Simulation summary

According to PBEsol, hexagonal Mg3RhAl3Si2 (P-62m, #189) has a K_0 of 90 GPa.
At the SevenNet-l3i5 (machine-learned potential) level, triclinic Ag2TaPO6 (P-1, #2) shows a K_0 of 55 GPa.
According to PBEsol, trigonal InAlWO6 (P-31c, #163) has a K_0 of 176 GPa.
At the HSE06 level, LuZr4 (I4/m) shows a K_0 of 76 GPa.
At the MACE-MPA-0 (machine-learned potential) level, triclinic Cd2MgZn3Se6 (P1, #1) shows a K_0 of 48 GPa.
At the SevenNet-l3i5 (machine-learned potential) level, trigonal Li2SrPbSb2 (P-3m1, #164) shows a K_0 of 29 GPa.
At the LDA level, NaGeAs (R3m) shows a K_0 of 40 GPa.
At the PET-MAD-S 1.6 (machine-learned potential) level, cubic NaSrAs (F-43m, #216) shows a K_0 of 31 GPa.
According to PBEsol, Al5AsSb4 (R3m) has a K_0 of 56 GPa.
According to PBEsol, W2Nb3C5 (P-6m2) has a K_0 of 330 GPa.
At the PET-OMAD-S (machine-learned potential) level, InZnGaAl2 (I4mm) shows a K_0 of 61 GPa.
According to PET-MAD-S 1.6+D3(BJ) (machine-learned potential), hexagonal ScHAt2 (P63/mmc, #194) has a K_0 of 32 GPa.
According to PBEsol, hexagonal Hf6SeS5 (P-62m, #189) has a K_0 of 158 GPa.
According to PBEsol, monoclinic KYSeS (C2/m, #12) (remark: doubtful: it relaxed to a cell whose proportions differ from the given one's by over 8%) has a K_0 of 41 GPa.
At the r2SCAN level, rhombohedral YInSe2 (R-3m, #166) shows a K_0 of 41 GPa.
According to PBEsol, monoclinic Mg2ZrS4 (C2/m, #12) has a K_0 of 46 GPa.
According to PBEsol, tetragonal TiVAs (P4/nmm, #129) has a K_0 of 132 GPa.
At the rev-vdW-DF2 level, rhombohedral As2S2Se (R3m, #160) shows a K_0 of 41 GPa.
According to SevenNet-0 (machine-learned potential), tetragonal BaHfRuAs2 (I-4m2, #119) has a K_0 of 56 GPa.
At the PET-OMAD-S (machine-learned potential) level, orthorhombic Sr2Al3 (Fdd2, #43) shows a K_0 of 36 GPa.
According to PBEsol, monoclinic In3Al3As4Sb2 (Cm, #8) has a K_0 of 57 GPa.
According to N12, tetragonal Mg4RhAg (P4/mmm, #123) has a K_0 of 67 GPa.
At the PET-OMat-S (machine-learned potential) level, SrCa3Sb8 (Cm) shows a K_0 of 31 GPa.
According to vdW-DF2, Li2TiF6 (P-31m) has a K_0 of 65 GPa.